First-principles data

α-cristobalite SiO2(101) at a hydroxyl coverage of 4.9 nm⁻² (one OH per silanol Si), reaction O-InMe2* + H2O2 → O-InMe(OMe)* + H2O (oxidant's insertion; following O-H* + InMe3 → O-InMe2* + CH4; the grafted In is bonded to one O and one OH of the surface), 1.63 nm² cell by transition-state theory on HSE06-D3(BJ)//r2SCAN+rVV10 with a CCSD(T) cluster correction (remark: not checked against measurements; a higher saddle may lie on the way; other bonds change too) -> log10(k/s⁻¹) from the adsorbed state at 300 °C 1.9, log10(k/s⁻¹) from the adsorbed state at 400 °C 3.7